Simulation summary

Formula  Space group  Case  Functional  Result
cubic perovskite MgTlF₃  -  -  HSE06  calculated smallest direct gap 5.389 eV
SrHfNb₂O₈  C2/m  -  HSE06  calculated band gap 5.72 eV
GaAl₂As₃  Cmc2₁  -  HSE06  calculated band gap 2.06 eV
Ga4AlP4Sb  Imm2  -1% biaxial strain in the (001) plane  GFN1-xTB (tight binding)  energy relative to the unstrained cell 1.493 meV/atom; mean in-plane stress, positive in tension -1.038 GPa
Au₂AgIn  I4̄m2  -  SevenNet-0 (machine-learned potential)  volume 19.0 Å³/atom
CuIr₃  Cmmm  ε_[100] = -2.4%, uniaxial  r2SCAN  density of states within about 0.2 eV of the Fermi level 1.377 states/eV per atom; mean Fermi velocity 3.597 10⁵ m/s; energy relative to the unstrained cell 9.203 meV/atom; uniaxial stress, positive in tension -9.346 GPa
CuSi  Immm  -  PBEsol  calculated band gap 0.00 eV
orthorhombic nickel germanide  Pnma  ε_[001] = +1%, uniaxial  r2SCAN  density of states within about 0.2 eV of the Fermi level 0.314 states/eV per atom; energy relative to the unstrained cell 0.513 meV/atom; uniaxial stress, positive in tension 1.101 GPa